Calculated properties

bixbyite In₂O₃, defect pair of In-site Hf and a vacant In site (Hf_In–Va_In), charge -1, spin 1/2, on the In site with 6 O at a mean 2.18 Å and the In site with 6 O at a mean 2.19 Å, about C1 symmetry, nucleus: In with 6 O at 2.12 to 2.22 Å, 2.16 Å from the atom with the most spin by DD-PBE0 on HSE06 geometries (remark: this charge is never the stable one; the isotropic part lacks core polarization) → isotropic part of the ¹¹⁵In hyperfine interaction -119 MHz, ¹¹⁵In dipolar hyperfine coupling T (A∥ = A_iso + 2T) -2.05 MHz
InP, P-site Ga (Ga_P), charge 0, spin 1, about C3v symmetry, nucleus: In with 3 P at 2.54 to 2.57 Å and 1 Ga at 2.69 Å, 2.69 Å from the atom with the most spin, mean of 3 alike by r²SCAN on HSE06 geometries (remark: the ground state is unsure; the isotropic part lacks core polarization; in a test radical the isotropic part was over 25% off the all-electron value) → isotropic part of the ¹¹⁵In hyperfine interaction 256 MHz, ¹¹⁵In dipolar hyperfine coupling T (A∥ = A_iso + 2T) 44.5 MHz